Computed values

RPBE gives Cl diffusion along the Ir(111)/N-terminated TiN(111) coincidence interface (16:13 lattice match, 13.9° rotation, strains of 0.8% and 0.8% in TiN) (remark: the same calculation in r2SCAN missed its lab check; an idealized interface) an energy of substitutional Cl above the most favourable Cl configuration there of 0.00 eV, a ΔE(Cl_Ir–V_Ir) vs. the lowest-energy Cl configuration there of 0.68 eV and a relative energy of the Cl interstitial or interstitialcy, referenced to the most stable Cl state there of 1.00 eV.